First-principles data

Compound & Space group & System & Method & off-diagonal share of the phonon thermal conductivity at 300 K from r2SCAN Boltzmann transport with one atomic species assigned a different mass [%] & Four-phonon scattering fraction for heat-carrying modes at 300 K from the Boltzmann transport equation with r2SCAN and an altered atomic mass for one element [%] & Phonon MFP at 50% κ$_{L}$ accumulation at 300 K from the r2SCAN BTE with the atomic mass of one element modified [nm] & κ$_{ph}$,a (300 K, r2SCAN BTE, modified mass for one atomic species) [W m⁻¹ K⁻¹] & κ$_{L}$ along b at 300 K (r2SCAN, phonon BTE, modified mass for one element) [W m⁻¹ K⁻¹] & Lattice thermal conductivity along the c axis at 300 K (BTE, r2SCAN, one element's mass modified) [W m⁻¹ K⁻¹] \\
\hline
BaLaCuS$_{3}$ & Pnma & temperature: 300, mass of: Ba, mass: 87.6 & Boltzmann equation in r2SCAN, with Ba's mass set to 87.6 & 11.58 & 5.7 & 29.3 & 1.96 & 2.33 & 1.71 \\
YIn3N4 & Cm & temperature: 300, mass of: N, mass: 23.1 & Boltzmann equation in r2SCAN, with N's mass set to 23.1 & 0.00 & 7.0 & 108.2 & 40.98 & 48.32 & 36.38 \\
HgZn2Se3 & Cc & temperature: 300, mass of: Hg, mass: 112.4 & Boltzmann equation in r2SCAN+rVV10, with Hg's mass set to 112.4 & 8.69 & 26.3 & 40.5 & 2.02 & 1.65 & 2.07 \\
HfO$_{2}$ & P-3m1 & temperature: 300, mass of: O, mass: 32.1 & Boltzmann equation in r2SCAN+rVV10, with O's mass set to 32.1 & 1.00 & 9.0 & 27.7 & 14.74 & 14.74 & 3.32 \\
ZnAlAsS & R3m & temperature: 300, mass of: Zn, mass: 170.0 & Boltzmann equation in r2SCAN, with Zn's mass set to 170 & 0.00 & 11.0 & 77.2 & 13.59 & 13.59 & 9.61 \\
orthorhombic SiS$_{2}$ & - & temperature: 300, mass of: S, mass: 79.0 & Boltzmann equation in r2SCAN+rVV10, with S's mass set to 79 & 1.00 & 21.2 & 31.6 & 0.72 & 0.80 & 24.37 \\
PtSnO$_{4}$ & I4$_{1}$md & temperature: 300, mass of: Sn, mass: 195.1 & Boltzmann equation in r2SCAN, with Sn's mass set to 195.1 & 2.06 & 15.5 & 56.5 & 15.78 & 15.78 & 22.41 \\
AlTaO$_{4}$ & Pbcn & temperature: 300, mass of: Ta, mass: 27.0 & Boltzmann equation in r2SCAN, with Ta's mass set to 27 & 6.78 & 3.2 & 33.5 & 16.66 & 12.77 & 19.28 \\
Cu2ZnSiTeS3 & Cm & temperature: 300, mass of: Si, mass: 72.6 & Boltzmann equation in r2SCAN, with Si's mass set to 72.6 & 1.87 & 13.5 & 134.3 & 7.13 & 5.36 & 6.37 \\
MgBe$_{2}$Se$_{3}$ & Cmc2$_{1}$ & temperature: 300, grain: 20, mass of: Be, mass: 40.0 & Boltzmann equation in r2SCAN, with Be's mass set to 40 & 0.84 & 7.1 & 102.5 & 14.28 & 16.28 & 16.38 \\
Ag$_{2}$HgGeTe$_{4}$ & I-4 & temperature: 300, mass of: Hg, mass: 65.4 & Boltzmann equation in r2SCAN+rVV10, with Hg's mass set to 65.4 & 22.13 & 32.8 & 6.7 & 0.55 & 0.55 & 0.48 \\
AlSiP & R3m & temperature: 300, mass of: P, mass: 74.9 & Boltzmann equation in r2SCAN, with P's mass set to 74.9 & 0.10 & 8.2 & 327.5 & 76.80 & 76.80 & 47.42 \\
InS & P6$_{3}$/mmc & temperature: 300, mass of: In, mass: 69.7 & Boltzmann equation in r2SCAN+rVV10, with In's mass set to 69.7 & 0.31 & 16.4 & 81.0 & 19.07 & 19.07 & 2.48 \\
Mg$_{3}$SeS$_{2}$ & P-3m1 & temperature: 300, mass of: Se, mass: 32.1 & Boltzmann equation in r2SCAN, with Se's mass set to 32.1 & 5.00 & 19.0 & 13.3 & 9.14 & 9.14 & 9.91 \\
ordered Mg$_{0.2}$Zn$_{0.8}$Te & I-4m2 & temperature: 300, mass of: Mg, mass: 65.4 & Boltzmann equation in r2SCAN+rVV10, with Mg's mass set to 65.4 & 1.33 & 24.2 & 282.8 & 12.86 & 12.86 & 8.22 \\
CdSiP$_{2}$ chalcopyrite & - & temperature: 300, mass of: Cd, mass: 48.0 & Boltzmann equation in r2SCAN+rVV10, with Cd's mass set to 48 & 0.82 & 10.1 & 311.2 & 19.31 & 19.31 & 18.94 \\
NiAs-type MgSe & - & temperature: 300, mass of: Se, mass: 300.0 & Boltzmann equation in r2SCAN+rVV10, with Se's mass set to 300 & 2.20 & 10.7 & 22.6 & 4.32 & 4.32 & 5.61 \\
Cd$_{4}$BeTe$_{5}$ & I-4 & temperature: 300, grain: 20, mass of: Cd, mass: 24.3 & Boltzmann equation in r2SCAN, with Cd's mass set to 24.3 & 1.28 & 15.6 & 206.1 & 7.35 & 7.35 & 6.55 \\
Cu$_{2}$SiO$_{3}$ & Cmc2$_{1}$ & temperature: 300, mass of: Si, mass: 72.6 & Boltzmann equation in r2SCAN, with Si's mass set to 72.6 & 9.97 & 20.6 & 6.6 & 4.72 & 2.69 & 2.99 \\
antiperovskite Ca$_{3}$BiN & - & temperature: 300, grain: 50, mass of: Bi, mass: 118.7 & Boltzmann equation in r2SCAN, with Bi's mass set to 118.7 & 4.75 & 11.0 & 15.2 & 6.87 & 6.87 & 6.87 \\
CuHg2AlTe4 & I-4 & temperature: 300, mass of: Hg, mass: 112.4 & Boltzmann equation in r2SCAN, with Hg's mass set to 112.4 & 5.38 & 28.2 & 95.2 & 1.56 & 1.56 & 1.75 \\
Li$_{4}$Ca$_{3}$Si$_{2}$N$_{6}$ & C2/m & temperature: 300, mass of: Ca, mass: 10.0 & Boltzmann equation in r2SCAN, with Ca's mass set to 10 & 10.00 & 11.0 & 22.5 & 6.74 & 6.35 & 6.74 \\
Cu2CdGeSe2S2 & Pmn21 & temperature: 300, mass of: Cd, mass: 65.4 & Boltzmann equation in r2SCAN, with Cd's mass set to 65.4 & 4.05 & 12.1 & 120.2 & 3.70 & 2.83 & 3.69 \\
Os2Ge3 & Pbcn & temperature: 300, mass of: Os, mass: 101.1 & Boltzmann equation in r2SCAN, with Os's mass set to 101.1 & 14.65 & 6.1 & 52.6 & 3.18 & 3.66 & 4.69 \\